Simulation summary

With r²SCAN+rVV10, we obtain for the etch step (*O)ZrF3 + H2O(g) → *OH + ZrF3(OH)(g) (H2O breaking the last Zr-O back bond; once the site has reacted with 2 HF; Zr in place of the reacting Si atom; the site also has a dative bond to *OH) on (101)-oriented α-cristobalite SiO₂ with 4.9 single surface silanol groups per square nanometer (1.63 nm² slab model) a zero-point correction to the adsorption energy before reaction of 0.13 eV and a zero-point correction to the reaction energy (from the separated reactants to the separated products) of -0.02 eV.